Simulation summary

DFT-r2SCAN run on MnP-type PdGe [Pnma], (010) surface, 3.6 Å film finished: surface energy = 1.00 J m⁻²
DFT-PBEsol run on tetragonal CoPd₂Ni₂ [I4mm], (110) slab, 3.7 Å film finished: surface energy = 2.19 J m⁻²
DFT-PBEsol run on SC16 aluminum arsenide, (001) slab, 7.0 Å film finished: surface energy = 0.48 J m⁻²
MACE-MPA-0+D3(BJ) (machine-learned potential) run on monoclinic InCu₃O₂ [P2], (100) slab, 9.1 Å film finished: surface energy = 0.75 J m⁻²
DFT-PBE run on tetragonal TiRu₂Al [P4/mmm], (110) slab, 10.7 Å film (remark: doubtful: it includes the strain energy of another functional's geometry) finished: surface energy = 2.34 J m⁻²
DFT-PBEsol run on SnGeS2 [Cm], (010) surface, 7.8 Å film finished: surface energy = 0.23 J m⁻²
DFT-PBE run on orthorhombic titanium monosilicide (TiSi) [Cmmm], (010) slab, 12.6 Å film finished: surface energy = 1.15 J m⁻²
DFT-r2SCAN run on hexagonal ZrWC₂ [P6̄m2], (112̄0) slab, 7.7 Å film finished: surface energy = 3.41 J m⁻²